At the r2SCAN+rVV10 level, Hf₂ZrS₅Se in No. 156 shows an energy at which optical absorption first reaches 10 per micrometre of 2.036 eV, a reflectivity at 589 nm of 37.35 %, an index of refraction at 589 nm of 4.035, a k at 589 nm of 0.642, an index of refraction at 193 nm of 2.378 and a k at 193 nm of 1.850.

At the GGA-PBEsol level, Pb₅Ge₃O₈ in No. 107 shows an energy at which optical absorption first reaches 10 per micrometre of 2.185 eV, a reflectivity at 589 nm of 29.85 %, an index of refraction at 589 nm of 3.354, a k at 589 nm of 0.409, an index of refraction at 193 nm of 1.809 and a k at 193 nm of 1.625.

According to PBE0, Cu₂CdSiSe₄ in No. 121 (at the lattice parameters of Cu₂CdGeSe₄) has an energy at which optical absorption first reaches 10 per micrometre of 3.125 eV, a reflectivity at 589 nm of 24.12 %, an index of refraction at 589 nm of 2.926, a k at 589 nm of 0.107, an index of refraction at 193 nm of 2.482 and a k at 193 nm of 1.399.

According to HSE, Bi₂InO₄F in No. 12 (ε_biax = +0.8% in the (001) plane) has an energy at which optical absorption first reaches 10 per micrometre of 4.379 eV, a reflectivity at 589 nm of 15.76 %, an index of refraction at 589 nm of 2.317, a k at 589 nm of 0.000, an index of refraction at 193 nm of 2.380 and a k at 193 nm of 1.428.